* SrSnSe2 (P4/mmm, no. 123), (110) surface: r2SCAN+rVV10 E_surf 0.42 J/m²
* Sc2IrO6 (P321), (01-11) surface: DFT (r2SCAN) E_surf 1.20 J/m²
* quaternary Heusler MnFeCoGe, (110) surface: DFT (r2SCAN) E_surf 1.74 J/m²
* MgPdTe (F-43m, no. 216), (331) surface: r2SCAN+rVV10 E_surf 0.94 J/m²
* La5Ta2O12 (C2/m), (10-1) surface: DFT (r2SCAN) E_surf 0.95 J/m²
* YFeGeSi (Cmcm), (010) surface: DFT (r2SCAN) E_surf 1.29 J/m²
* Th7Hf3O20 (P1, no. 1), (211) surface: DFT (r2SCAN) E_surf 1.13 J/m²
* ZrTiVMnGe2 (Pmc21, no. 26), (121) surface: DFT (r2SCAN) E_surf 1.83 J/m²